[GGA-PBEsol] Ba2SnTe3 in C2/c, (001) surface, 4.5 Å film: IP = 3.88 eV